First-principles data

According to r2SCAN, Ra2BaPt2 (space group R-3m) has a volume of 42.8 Å³ per atom.
At the r2SCAN level, CuAsO3 (space group R3c) (no spin) shows a volume of 11.0 Å³ per atom.
At the HSE06+D3 level, NH4BiI4 (space group C2) shows a volume of 24.4 Å³ per atom.
At the HSE06+D3 level, (Br2)(ICl)2 (space group P-1) shows a volume of 34.4 Å³ per atom.
At the r2SCAN level, CaFe4Sb12 (space group Im-3) shows a volume of 22.9 Å³ per atom.
According to r2SCAN+rVV10, ZrSn (space group F-43m) has a volume of 35.2 Å³ per atom.
According to r2SCAN+rVV10, CsHgSb (space group P63/mmc) has a volume of 39.4 Å³ per atom.
At the rev-vdW-DF2 level, K2ReNCl4 (space group P4mm) shows a volume of 25.2 Å³ per atom.
At the r2SCAN level, LiHf2TiN4 (space group I-4m2) shows a volume of 10.5 Å³ per atom.
According to r2SCAN, WOI3 (space group Immm) has a volume of 32.1 Å³ per atom.
According to r2SCAN, MgSnO3 (space group R3c) has a volume of 11.1 Å³ per atom.
According to PBEsol, Ti3CSb (space group Cmcm) has a volume of 14.9 Å³ per atom.